Calculated properties

compound & symmetry & system & functional & remark & result \\
\hline
gas-phase negative ion formation via e⁻ + MnH(CO)₂ → Mn(CO)₂⁻ + H & - & - & PBE0-D3(BJ)//ωB97X-D3(BJ) & not checked against measurements; a ground state's spin is unsure & thermochemical threshold Eth(0 K) 1.56 eV \\
α-Al2O3 & R-3c & interstitial Ni & r2SCAN with HSE06 band edges & a lower state may be missing; less sure for a partly filled d or f shell; an unsure finite-size correction; the carriers may be the host's own; a charge may not be stable; the host's gap may be too narrow & (4+/3+) charge transition level above the VBM 0.49 eV; (4+/3+) charge transition level below the CBM 7.62 eV \\
peroxide-type STH defect (q = +2) in a-InGaZnO (In/Ga/Zn = 10/1/1) & - & charge +2, as a peroxide ion, with O bonded to Ga at 1.91 Å, In at 2.27 Å, and O bonded to In at 2.11 Å, In at 2.24 Å & r2SCAN & a learned potential made the glass; the holes would rather be in the valence band & length of the O-O bond 1.466 Å; harmonic wavenumber of the highest localised defect vibration (host immobilised) 897 cm⁻¹; ⟨q_Bader⟩ of those O atoms -0.69 e \\
hydrogen substituting for oxygen (H_O) in a-InGaZnO₄ at a low density of 5.53 g/cm³ & - & avg. over sites & HSE06 (relaxed in HSE06) & a learned potential made the glass; not checked against measurements; leaves out levels buried in the valence band, so may be too shallow; some of its traps are shallow in r2SCAN, and may ionise in a larger cell & occupied Kohn–Sham defect level relative to the CBM, q = -1 -1.13 eV \\
an isolated pair of neutral Na and Hg atoms & - & lowest electronic state found, relative to the separate atoms & scalar-relativistic PBE0 & not checked against measurements & pair potential V(r) at r = 0.6 Å 743.7 eV; pair potential V(r) at r = 0.7 Å 439.6 eV; pair potential V(r) at r = 0.8 Å 272.5 eV; pair potential V(r) at r = 0.9 Å 174.7 eV; pair potential V(r) at r = 1 Å 114.3 eV; pair potential V(r) at r = 1.1 Å 75.55 eV \\
the gas-phase dissociative ionization e⁻ + WCl5(NEtMe) → WCl5⁺ + NEtMe + 2 e⁻ & - & - & r2SCAN-D4//ωB97X-D3(BJ) & not checked against measurements & thermochemical threshold Eth(0 K) 10.55 eV \\
chlorinated m-HfO₂(1̄11), Cl areal density 9.2 × 10¹⁴ cm⁻² & - & reaction Hf* + 4 Cl* + 4 C2H6(g) → Hf vacancy + Hf(C2H5)4(g) + 4 HCl(g) at a top Hf atom (originally bonded to 4 O and 3 Cl), A = 1.31 nm² per surface cell & HSE06-D3(BJ)//r2SCAN+rVV10 & r2SCAN+rVV10 missed its lab check on which materials etch; includes the strain of a crowded layer; may include a rearrangement of the surface & overall reaction energy, normalized per atom removed 11.06 eV \\
free-standing ZrO₂ slab (parent phase: polar orthorhombic Pca21, orientation: (011), cation layers: 8) & - & polar direction c, strained +1.5% along both in-plane directions, no surface passivation, sides designated by the polarization of the bulk-truncated slab & LDA on r2SCAN+rVV10 geometries & not checked against measurements; the film left that phase as it relaxed, and what it became depends on the search & (E_slab − N·E_bulk)/(2A), with E_bulk at the same strain as the slab 1.442 J m-2; E_rel (ref. bulk m-phase, P21/c, at zero strain) 517.4 meV per cation; vacuum level offset ΔE_vac (positive polar face minus negative polar face) 0.01 eV \\
gas-phase formation of AlH(CH₃)I and Al(CH₃)I₂ from AlH(CH₃)₂ and AlI₃ via ligand exchange & - & - & collision theory for hard spheres 5 Å across & not checked against measurements; no saddle was found, and the real rate may be far lower & log10 rate constant (upper bound, cm3 molecule-1 s-1, 100 °C, high-P limit) -9.5; log10 rate constant (upper bound, cm3 molecule-1 s-1, 200 °C, high-P limit) -9.5; log10 rate constant (upper bound, cm3 molecule-1 s-1, 300 °C, high-P limit) -9.4; log10 rate constant (upper bound, cm3 molecule-1 s-1, 400 °C, high-P limit) -9.4 \\
bare Mo(110) & - & reaction [C5H13O2Si]* + Mo(CO)6 → [C5H13O2Si]Mo(CO)5* + CO at a full inhibitor layer of trimethoxy(propyl)silane (bound by Si(nPr)(OMe)3 → SiC5H13O2* + CH2O* + ½ H2; 2.0 per nm²), 1.54 nm² cell & rev-vdW-DF2//r2SCAN+rVV10 & not checked against measurements; the top may be a constrained point on the way into the layer & apparent barrier (transition state vs. separated reactants) 0.53 eV \\
the reaction Ta(NH2)Cl3* → Ta(HCl)(NH)Cl2* on N-terminated ε-TaN(10-11) & - & - & optB88-vdW//rev-vdW-DF2 & this method puts whole depositions too far uphill & reaction energy E_rxn, non-interacting separate adsorbates 1.15 eV \\
diamond cubic silicon & - & Pt_{Si} defect, lowest-energy structure taken separately for each charge & r2SCAN & the spin is unsure & algebraically smallest eigenvalue of Pij, the elastic dipole tensor, in the -1 charge state with EF at the valence-band edge (positive if the crystal expands) -7.9 eV; intermediate principal value of the force dipole tensor (elastic dipole, positive for dilation of the crystal) in the -1 charge state, EF at the valence band top -2.0 eV; highest principal component of the elastic dipole tensor, P_max (charge state -1, Fermi level at the valence band maximum, positive for expansion of the host) 6.6 eV \\
short-circuited Pt(001)/PbTiO₃(001)/Pt(001) capacitor with a tetragonal P4mm film & - & 17 cation planes thick, ending in PbO, fcc Pt strained to fit the film, abrupt single-domain model, with La in place of all the outermost cations at its top interface & LDA on r2SCAN+rVV10 geometries & not checked against measurements; carriers spilled into the film in r2SCAN+rVV10, so barriers and fields reflect a pinned band edge, not the interface; a band edge is near the Fermi level in r2SCAN+rVV10, so carriers may spill into the film; such voltages were far off in lab checks, mostly with the wrong sign & built-in bias from the top-minus-bottom electron barrier difference at zero electric displacement -0.46 V \\
anatase polymorph of TiO₂ & - & (112)-oriented film under -0.5% biaxial strain, space group C2/c, axes of the ideal anatase cell with a ≤ b, single domain, 0 K, constant strain & r2SCAN+rVV10 with PBEsol's Born charges and ε∞ & this method missed its lab check & average total (electronic + ionic) dielectric constant 46.7; out-of-plane static dielectric constant 51.3; total (electronic + ionic) dielectric constant along a 56.4; zero-frequency dielectric constant for E ∥ b 56.4; static permittivity εc 27.4 \\
α-cristobalite SiO₂(101) with 4.9 Q3 silanols (single Si-OH) per nm² & - & reaction O-HfCl3* + H2S → O-HfCl2(SH)* + HCl (co-reactant's ligand exchange; following O-H* + HfCl4 → O-HfCl3* + HCl; the grafted Hf is bonded to one O and one OH of the surface), lateral cell area of 1.63 nm² & rev-vdW-DF2//r2SCAN+rVV10 & r2SCAN+rVV10 missed its lab check on barriers; a higher saddle may lie on the way; a lower path may exist; the saddle covers only part of the step; the saddle may be that of another motion & activation energy from the adsorbed state 0.99 eV; apparent activation energy (TS relative to the separated reactants) 0.52 eV; backward barrier from the adsorbed products 0.08 eV; overall energy barrier including desorption (largest rise from any state to a later one) 1.11 eV \\
a shorted capacitor of wurtzite AlN (0001) between Mo(110) electrodes & - & 10 cation planes thick, bcc Mo strained to fit the film, abrupt single-domain model, at the interface that the polarization points away from & r2SCAN+rVV10 & not checked against measurements & distance along the interface normal from the film's last cations to the 1st electrode layer 2.62 Å; intralayer buckling of the electrode's 1st layer 0.03 Å; total Bader charge in the interface-side half of the electrode slab 4.24 e/nm²; mean Bader charge on the outermost nitrogen atoms of the film -2.17 e; max. height of film N above the film's terminating cation layer 0.73 Å \\
isolated neutral Br–Bi atom pair & - & lowest-lying state found, measured from the free-atom dissociation limit & scalar-relativistic CCSD(T) & not checked against measurements; lacks spin-orbit coupling, which matters here & pair potential V(r) at r = 1.1 Å 172.1 eV; pair potential V(r) at r = 1.2 Å 114.1 eV; pair potential V(r) at r = 1.3 Å 76.66 eV; pair potential V(r) at r = 1.4 Å 51.58 eV; pair potential V(r) at r = 1.5 Å 34.42 eV; pair potential V(r) at r = 1.6 Å 22.53 eV \\
amorphous In-Ga-Zn oxide (In:Ga:Zn = 4:1:1) & - & In atom (bonded to 6 O; 3.58 Å from the defect) at interstitial H (charge -1; as H on metal; nearest metals In at 1.9 Å, In at 2.0 Å, Ga at 2.8 Å, In at 3.0 Å and In at 3.1 Å) & LAK on r2SCAN geometries & such values missed their lab check, which had only other elements; a learned potential made the glass; usually not the lowest form at this charge & C_Q(¹¹⁵In) 77 MHz \\
yttrium tetraboride & P4/mbm & after r2SCAN structural relaxation & HSE06 & - & resistivity–mean free path product for transport along a, constant-λ approximation 43.5 ×10⁻¹⁶ Ω m²; (ρ₀λ)_c, constant mean free path 20.9 ×10⁻¹⁶ Ω m²; ρ×λ figure of merit (constant mean free path, from the isotropic average of the conductivity tensor) 32.0 ×10⁻¹⁶ Ω m² \\
S-decorated O vacancy near the interface of amorphous Al₂O₃ on amorphous InGa₃Zn₂O₈ & - & z = 0.3 Å into amorphous InGa₃Zn₂O₈, with z = 0 at interface 1 & r2SCAN & one site in one model; the glass itself may hold the carrier; includes a wider rearrangement of the stack; the same calculation in HSE06 missed its lab check & E(+2/0) − EV, with EV of amorphous InGa₃Zn₂O₈ 0.68 eV \\
titanium trialuminide & I4/mmm & Sn_{Ti} defect, chemical potentials bounded by the elemental phases or spontaneous vacancy formation, competing compounds not considered & r2SCAN & not checked against measurements & dissolution energy of Sn from bulk Sn (Ti-rich) 3.43 eV; dissolution energy of Sn from bulk Sn (Al-rich) 1.70 eV \\
GaN, layered hexagonal, buckling suppressed by constraint, cation-site dopants Ca (4.17%) and Ta (2.08%) & - & unstressed, disorder represented by a single Ga₄₅Ca₂TaN₄₈ quasirandom cell & r2SCAN & not checked against measurements & unit-cell parameter a 3.339 Å; lattice constant c 4.724 Å \\
phosphosilicate glass with one P to eight Si (modelled as Si32P4O74) & - & one CO2 molecule, at one cell's bottleneck, centred 2.02 Å from the nearest atom of the undisturbed glass, closest contact C to O 2.46 Å & rev-vdW-DF2 on r2SCAN+rVV10 geometries & not checked against measurements; the glass is a bond-switching model; bonds of the glass change; what the saddle joins is unconfirmed; the barrier is only a lower bound for its path & permeation barrier (highest point on the lowest-barrier path through the glass, relative to the free gas) 0.99 eV; migration barrier from the lowest-energy site to the highest saddle point on the most favorable path through the glass 1.46 eV \\
crystalline Si₃Ge (P-4m2) with 2.5×10²⁰ cm⁻³ of Al impurities at 2.08% Ge-site occupancy & - & ordered alloy, periodically repeated neutral dopants, lattice constants fixed at the undoped r2SCAN values, no SOC & LAK on r2SCAN geometries & the same calculation in HSE06 missed its lab check & computed dopant-induced band-gap change ΔEg between host-derived band edges -0.033 eV \\
adlayer of CH₂CHCH₂ on the Si-terminated (011) surface of MnP-type RhSi (lattice parameters b < a < c) & - & lateral cell area: 1.58 nm² & rev-vdW-DF2 & - & work function Φ at 3.8 nm⁻² 4.11 eV; q_Bader per adsorbate (average, 3.8 nm⁻²) -0.72 e; work function Φ at 4.4 nm⁻² 4.34 eV; q_Bader per adsorbate (average, 4.4 nm⁻²) -0.71 e; work function Φ at 5.1 nm⁻² 4.57 eV; q_Bader per adsorbate (average, 5.1 nm⁻²) -0.62 e \\
w-aluminum nitride & - & N_{Al} defect, charge -3, spin 1/2, about C1 symmetry, nucleus: Al with 4 N at 1.83 to 1.90 Å, 3.64 Å from the atom with the most spin & r2SCAN on HSE06 geometries & the isotropic part lacks core polarization & ²⁷Al isotropic hyperfine coupling constant 5.52 MHz; ²⁷Al anisotropic hyperfine constant b (A∥ = a + 2b) 0.51 MHz \\
amorphous In-Ga-Zn-O (In:Ga:Zn = 1:1:2) & - & In atom (neighbours O at 2.14, 2.16, 2.17, 2.23, 2.28 and 2.31 Å; nearest metal Zn at 2.79 Å; 3.24 Å from the defect) at interstitial H (charge +1; as a hydroxyl; nearest metals Zn at 2.3 Å, Ga at 2.4 Å, Ga at 2.7 Å, Zn at 2.9 Å and Zn at 3.1 Å) & r2SCAN & not checked against measurements; a learned potential made the glass; includes a lasting rearrangement of the glass; without the cell's charged background, about 0.2 eV higher per unit of positive charge; with the core hole its sign may differ & initial-state ΔBE(In 1s) vs. the In mean in the defect-free film 0.01 eV; In 1s BE shift (initial state only, same atom, defective minus pristine) 0.40 eV \\
Si vacancy near the interface of nitrided SiO2 on 4H-SiC(11-20) & - & d = 2.2 Å into 4H-SiC from interface 1 & TASK & one site in one model; a nearby site is lower; a lower state of another sort isn't counted; the same calculation in HSE06 missed its lab check & defect level (-2/-3) above EV of 4H-SiC 2.59 eV \\
OH* dissociation to H* and O* on the Si-terminated (112) surface of tetragonal MoSi₂ & - & - & harmonic transition-state theory on rev-vdW-DF2 & this method missed its lab check on barriers; the surface itself rearranges & lg(k_fwd/s⁻¹) at 200 °C -1.8; lg(k_fwd/s⁻¹) at 300 °C 0.6; lg(k_fwd/s⁻¹) at 400 °C 2.4; 300 °C reverse rate constant per site at unit coverages, log10(k/s⁻¹) 0.0 \\
wurtzite gallium nitride & P6₃mc & Fe_{Ga}-V_{Ga}, charge -3, spin 5/2, about C1 symmetry, nucleus: N with 3 Ga at 1.91 to 1.94 Å and 1 Fe at 2.03 Å, 2.03 Å from the atom with the most spin & HSE06 & - & isotropic ¹⁴N hfcc 6.20 MHz; b(¹⁴N) in A∥ = a + 2b 1.03 MHz; ¹⁴N nuclear quadrupole coupling constant -1.00 MHz; η_EFG 0.27; net unpaired spin inside the atomic Voronoi polyhedron 0.126 electrons; local s-channel spin population (PAW-sphere projection) 0.011 electrons \\
indium phosphide & P6₃mc & (0001) intrinsic stacking fault with ...ABABCACA... stacking & r2SCAN & - & fault energy per unit area -21.6 mJ/m²; unrelaxed fault energy -21.2 mJ/m² \\
a-Si₃N₄ slab terminated by NH₂ (4.3 nm⁻²) and NH (4.3 nm⁻²) & - & ZrCl4 adsorbed, slab cell with a surface area of 1.16 nm² & HSE06-D3(BJ)//r2SCAN+rVV10 & not checked against measurements; one patch of a glass that a learned potential made; the slab has a lower form & ΔE_ads for the molecularly adsorbed state (negative = stable) -2.35 eV \\